Calculated properties

Ge₃Sb₄O₁₂ in I4̄3d, #220
functional: HSEsol
magnetic moment per atom: 0.0 Bohr magnetons per atom

AlInO₃ in P6₃/mmc, #194
functional: HSE06 hybrid DFT
theoretical minimum direct band gap: 4.44 eV

Ga₁₁La₃ in Immm, #71
functional: r2SCAN+rVV10
ρ: 6.90 g/cm^3
energy relative to competing phases: 29 meV atom⁻¹
cohesion energy: 3.86 eV per atom
DOS at the Fermi level: 0.27 per eV per atom

PdS in P4₂/mmc, #131
functional: r2SCAN meta-GGA
ρ: 6.10 g/cm^3
energy relative to competing phases: 8 meV atom⁻¹
cohesion energy: 3.99 eV per atom
observed: PdS (B34, P42/m): density = 6.6 g/cm³; PdS (P42/m): cohesive energy = 724 kJ/mol (heats of formation)